DFT results

compound & case & functional & remark & result \\
\hline
the reaction Ru(dmpd)* + H* → Ru* + Hdmpd* on Ru(10-11) & Hdmpd: 2,4-dimethyl-1,3-pentadiene, dmpd: 2,4-dimethylpentadienyl & harmonic transition-state theory on rev-vdW-DF2 & this method missed its lab check on barriers; close to its periodic image, so may depend on the cell's size; the saddle is only one stage's, and another may be higher; DFT didn't follow the whole path; an earlier saddle may be higher & log10 of the forward rate constant in s⁻¹ (200 °C, per site at unit coverages) -1.6; log10 of the forward rate constant in s⁻¹ (300 °C, per site at unit coverages) 1.0; log10 of the forward rate constant in s⁻¹ (400 °C, per site at unit coverages) 2.8; log10 of the backward rate constant in s⁻¹ (300 °C, per site at unit coverages) 6.0 \\
low-density amorphous InGaZnO$_{4}$ (4.75 g/cm³) & O atom (neighbours In at 2.14 Å (which has 5 O), Zn at 2.16 Å (4 O), In at 2.23 Å (5 O), In at 2.28 Å (5 O); 2.33 Å from the defect) at interstitial H (charge 0; as H on metal; nearest metals Zn at 1.7 Å, In at 2.6 Å, In at 2.8 Å, In at 3.0 Å and Ga at 3.2 Å) & HSE06 on r²SCAN geometries & a learned potential made the glass; the structure isn't a minimum in HSE06; this form is never the stable one in HSE06 & isotropic ¹⁷O hyperfine coupling -26.1 MHz; principal ¹⁷O hyperfine value (smallest in size) -11.6 MHz; principal ¹⁷O hyperfine value (middle in size) -11.9 MHz; principal ¹⁷O hyperfine value (largest in size) -54.8 MHz \\
low-density a-SiO$_{2}$ with one extra In atom & charge +2, mean over cells' lowest sites & DFT-r2SCAN & this method missed its lab check; the glass is a bond-switching model & distance from In to its nearest atom 2.25 Å \\
A15 IrNb$_{3}$ & r2SCAN structure & r²SCAN with spin–orbit coupling + Boltzmann transport with a constant mean free path & the same calculation in r2SCAN missed its lab check; the mean Hall coefficient's sign depends on the scattering that is assumed & ordinary weak-field Hall coefficient at 295 K (negative if electron-like) -0.829 ×10⁻¹⁰ m³/C \\